{"formula": "K2NaSnAs2", "sg": "Ibam", "xc": "r²SCAN+rVV10", "field gradient Vzz (K) [×10²¹ V/m²]": -0.68, "field gradient's asymmetry (K)": 0.73, "quadrupole coupling size (K) [MHz]": 0.989, "highest NQR line (K) [MHz]": 0.537, "field gradient Vzz (Na) [×10²¹ V/m²]": 0.46, "field gradient's asymmetry (Na)": 0.06}
{"formula": "CaPtSrZn", "sg": "Amm2", "xc": "r2SCAN", "field gradient Vzz (Sr) [×10²¹ V/m²]": 3.35, "field gradient's asymmetry (Sr)": 0.42, "quadrupole coupling size (Sr) [MHz]": 24.7, "highest NQR line (Sr) [MHz]": 4.06, "field gradient Vzz (Ca) [×10²¹ V/m²]": 1.93, "field gradient's asymmetry (Ca)": 0.82}
{"formula": "K4MgNp3O12", "sg": "Im-3m", "xc": "r²SCAN+U", "field gradient Vzz (K) [×10²¹ V/m²]": -0.25, "field gradient's asymmetry (K)": 0.00, "quadrupole coupling size (K) [MHz]": 0.368, "highest NQR line (K) [MHz]": 0.184, "field gradient Vzz (Mg) [×10²¹ V/m²]": 0.00}
{"formula": "As2F14H2Pb", "sg": "P-1", "xc": "r²SCAN+rVV10", "field gradient Vzz (Pb) [×10²¹ V/m²]": -6.30, "field gradient's asymmetry (Pb)": 0.12, "field gradient Vzz (As) [×10²¹ V/m²]": 2.75, "field gradient's asymmetry (As)": 0.88, "quadrupole coupling size (As) [MHz]": 20.7, "highest NQR line (As) [MHz]": 11.6}
{"formula": "FeGa2Pd4Zn", "sg": "P4/mmm", "xc": "r2SCAN", "field gradient Vzz (Zn) [×10²¹ V/m²]": 1.02, "field gradient's asymmetry (Zn)": 0.00, "quadrupole coupling size (Zn) [MHz]": 3.00, "highest NQR line (Zn) [MHz]": 0.900}
{"formula": "ZrS2", "sg": "P63/mmc", "xc": "r²SCAN+rVV10", "field gradient Vzz (Zr) [×10²¹ V/m²]": -0.43, "field gradient's asymmetry (Zr)": 0.00, "quadrupole coupling size (Zr) [MHz]": 1.83, "highest NQR line (Zr) [MHz]": 0.549, "field gradient Vzz (S) [×10²¹ V/m²]": -0.051, "field gradient's asymmetry (S)": 0.00}
{"formula": "Fe4YZr", "sg": "F-43m", "xc": "r2SCAN", "field gradient Vzz (Y) [×10²¹ V/m²]": 0.00, "field gradient Vzz (Zr) [×10²¹ V/m²]": 0.00, "field gradient Vzz (Fe) [×10²¹ V/m²]": -5.86, "field gradient's asymmetry (Fe)": 0.00}
{"formula": "Ba4PSn", "sg": "P4/mmm", "xc": "r2SCAN", "field gradient Vzz (P) [×10²¹ V/m²]": 0.17, "field gradient's asymmetry (P)": 0.00}